Computed values

With rVV10, we obtain for trigonal Pt2 Se4 Te2 Zr1 (No. 156) a wavenumber of the lowest-lying optical phonon at the Brillouin zone centre (negative if imaginary) of 24.56 1/cm.

With r2SCAN, we obtain for trigonal Al2 As4 B1 Ga1 (No. 156) (lattice parameters set to GaAl₂BP₄ values) a wavenumber of the lowest-lying optical phonon at the Brillouin zone centre (negative if imaginary) of 41.79 1/cm.

With MACE-MPA-0 (machine-learned potential), we obtain for hexagonal Na1 P1 Zn1 (No. 194) a wavenumber of the lowest-lying optical phonon at the Brillouin zone centre (negative if imaginary) of 60.48 1/cm.

Calculations on tetragonal O4 Pt1 Sr3 (No. 139) with PBEsol yield a wavenumber of the lowest-lying optical phonon at the Brillouin zone centre (negative if imaginary) of 17.90 1/cm, a relative permittivity εr (electronic contribution, averaged over directions) of 5.030, an orientationally averaged refractive index in the long-wavelength limit of 2.243 and a birefringence (ne − no) of -0.201.

With PET-OMAD-S (machine-learned potential), we obtain for LaInSi2 (P-3m1) (-3% biaxial strain in the (11-20) plane) a wavenumber of the lowest-lying optical phonon at the Brillouin zone centre (negative if imaginary) of 56.25 1/cm.

With r2SCAN, we obtain for monoclinic H4 S2 Sc4 Se1 Te1 (No. 12) a wavenumber of the lowest-lying optical phonon at the Brillouin zone centre (negative if imaginary) of 115.5 1/cm.

Calculations on triclinic Os1 Sb4 Si4 (No. 1) with PET-OMAD-S (machine-learned potential) yield a wavenumber of the lowest-lying optical phonon at the Brillouin zone centre (negative if imaginary) of 96.23 1/cm.

With HSE06, we obtain for cubic Cd1 Pd1 Rh1 Zn1 (No. 216) a wavenumber of the lowest-lying optical phonon at the Brillouin zone centre (negative if imaginary) of 150.1 1/cm.

With HSE06, we obtain for orthorhombic Ag1 Cu1 Sn1 Y2 (No. 38) a wavenumber of the lowest-lying optical phonon at the Brillouin zone centre (negative if imaginary) of 68.00 1/cm.

With r2SCAN, we obtain for MnRuNiAl (F-43m) (+0.75% uniaxial strain along [001]) a wavenumber of the lowest-lying optical phonon at the Brillouin zone centre (negative if imaginary) of 208.7 1/cm.

With MACE-MPA-0 (machine-learned potential), we obtain for BaZnGe (P63/mmc) (+1.6% biaxial strain in the (0001) plane) a wavenumber of the lowest-lying optical phonon at the Brillouin zone centre (negative if imaginary) of 60.64 1/cm.

With HSE06, we obtain for tetragonal Ba1 Ca2 Mg1 (No. 123) a wavenumber of the lowest-lying optical phonon at the Brillouin zone centre (negative if imaginary) of 54.82 1/cm.

Calculations on hexagonal Pd5 Sr1 (No. 191) with r2SCAN yield a wavenumber of the lowest-lying optical phonon at the Brillouin zone centre (negative if imaginary) of 61.20 1/cm.

With r2SCAN, we obtain for tetragonal In6 Ir1 (No. 123) ((001) in-plane biaxial strain of -3%, no out-of-plane cell relaxation) a wavenumber of the lowest-lying optical phonon at the Brillouin zone centre (negative if imaginary) of 12.42 1/cm.

Calculations on Hf2Zr2O (P-3m1) with HSE12s yield a wavenumber of the lowest-lying optical phonon at the Brillouin zone centre (negative if imaginary) of 69.68 1/cm.

Calculations on wolframite-type ZnWO₄ (+2% axial strain in the [010] direction) with PBEsol yield a wavenumber of the lowest-lying optical phonon at the Brillouin zone centre (negative if imaginary) of 83.92 1/cm.